Calculated properties

K<sub>2</sub>Li<sub>2</sub>SSe (space group P4mm), neutral antisite S on the Se sublattice, 24-site supercell, all Δμ = 0 relative to the elemental phases
functional: AM05
remark: doubtful: it includes the strain energy of another functional's geometry
formation energy: -0.04 eV

MgHfTi<sub>2</sub>O<sub>7</sub> (space group C2), neutral O-site vacancy (site 3 of 4), 33-site supercell, all Δμ = 0 relative to the elemental phases
functional: hybrid DFT (HSE06)
formation energy: 5.86 eV

Sc<sub>2</sub>NiIn<sub>2</sub>Sn<sub>4</sub> (space group Cmmm), (110) surface plane, film thickness 12.4 Å
functional: DFT (r2SCAN)
mean distance to the nearest neighbour: 2.766 Å
distance between the film's outermost nuclei: 11.67 Å
shortest distance between two atoms: 2.574 Å

BaZnCr<sub>2</sub>O<sub>8</sub> (space group R-3), neutral antisite Zn on the Cr sublattice, calculated in a cell of 36 atoms
functional: DD-r²SCANH
calculated widest gap near the Fermi level: 4.288 eV
calculated gap between filled and empty levels: 4.288 eV
net spin moment of the cell: 4 μB
largest spin moment on one atom: 0.967 μB

Fe<sub>2</sub>CuAl<sub>3</sub> (space group P4/mmm), (110) surface plane, film thickness 6.1 Å
functional: hybrid DFT (HSE06)
calculated band gap: 0.00 eV

HfPt<sub>2</sub>S<sub>3</sub>Se<sub>3</sub>, substitutional N on the S site (site 2 of 3) in a sheet, substituted fraction x = 1/9
functional: hybrid DFT (HSE06)
calculated widest gap near the Fermi level: 0.977 eV
calculated gap between filled and empty levels: 0.977 eV
net spin moment of the cell: 1 μB
largest spin moment on one atom: 0.616 μB

Co<sub>3</sub>Al<sub>4</sub> (space group R-3m), (10-11) surface plane, film thickness 6.8 Å
functional: r²SCAN+rVV10
surface energy: 2.31 J/m²

A15 Cr<sub>3</sub>Si, substitutional Pd on the Si site, substituted fraction x = 1/8
functional: r²SCAN+rVV10
substitution energy: 2.55 eV

K2AuSb (space group Cmcm), neutral K interstitial, 32-atom cell, from the pure elements
functional: PET-OMat-S (machine-learned potential)
formation energy: 0.96 eV

Mg<sub>2</sub>In<sub>3</sub>MnS<sub>8</sub> (space group R-3m), neutral Mg-site vacancy, calculated in a cell of 28 atoms
functional: hybrid DFT (HSE06)
density of states within about 0.4 eV of the Fermi level: 0.094 states/eV per atom
spin polarisation near the Fermi level: 47.57 %
net spin moment of the cell: 6 μB
largest spin moment on one atom: 3.712 μB

TiPt<sub>5</sub>P (space group P4/mmm), substitutional S on the P site, substituted fraction x = 1/4
functional: SG4
substitution energy: 2.04 eV

HfNb<sub>2</sub>C<sub>3</sub> (space group P-3m1), substitutional Zr on the Nb site, substituted fraction x = 1/8
functional: DFT (r2SCAN)
substitution energy: -0.76 eV

Cr<sub>2</sub>MnZnF<sub>8</sub> (space group C2/m), (100) surface plane, film thickness 3.4 Å
functional: DFT (r2SCAN)
remark: not the ground state
mean distance to the nearest neighbour: 2.018 Å
distance between the film's outermost nuclei: 2.367 Å
shortest distance between two atoms: 1.956 Å

TaWMo (space group I4mm), (110) surface plane, film thickness 13.5 Å
functional: DFT (PBEsol)
calculated band gap: 0.00 eV

Ba3Sr (space group Cmcm), neutral Sr vacancy, 32-atom cell, Sr-rich
functional: DFT (PBEsol)
formation energy: 1.05 eV

MnGa<sub>5</sub> (space group I4/mcm), substitutional In on the Ga site (9-fold site), substituted fraction x = 1/20
functional: WC
remark: doubtful: it includes the strain energy of another functional's geometry
substitution energy: 0.32 eV

CsLiSeO4 (space group F-43m), (110) surface, 11.5 Å film
functional: DFT (r2SCAN)
electron affinity: 1.99 eV

TaNbRu<sub>2</sub> (space group P4/mmm)
functional: rVV10
remark: doubtful: it includes the strain energy of another functional's geometry
energy of mixing from TaRu and NbRu in the P4/mmm structure: 0.674 meV/atom

BaAgBi (space group P4/nmm)
functional: DFT (r2SCAN)
lattice constant a: 5.075 Å
lattice constant c: 7.744 Å
density: 7.564 g/cm³
mean distance to the nearest neighbour: 3.178 Å
shortest distance between two atoms: 3.051 Å

Ni<sub>5</sub>Si (space group Cmmm)
functional: AM05
remark: doubtful: it includes the strain energy of another functional's geometry
formation energy: -0.34 eV per atom

CsHS2O7 (space group P-1), (010) surface, 7.6 Å film
functional: HISS+SOC
remark: doubtful: it includes the strain energy of another functional's geometry
surface energy: 0.07 J/m²

B<sub>4</sub>As<sub>3</sub>P (space group P-43m)
functional: DFT (PBEsol)
mean electron effective mass: 0.30 electron masses

AuCu<sub>2</sub>Sn<sub>4</sub>, (0001)-cut slab, approximately 9 Å thick, indexed in the ordered unit cell, with Bi on the outermost Sn sites
functional: DFT (r2SCAN)
calculated band gap: 0.00 eV

Ti3PdAl2 (space group Cmmm), (100) surface, 3.8 Å film
functional: DFT (r2SCAN)
calculated band gap: 0.00 eV